Calculated properties

Q: What does HSE06+D3(BJ) give for NbGeSe (P4/nmm)?
A: The calculated E_gap is 0.00 eV.

Q: What does HSE06 give for wurtzite BeO (P63mc) (+2% uniaxial strain along [1-100])?
A: The calculated E_gap is 9.41 eV.
As measured, unstrained BeO (wurtzite, P63mc) has a band gap of 10.63 eV (77 K, direct).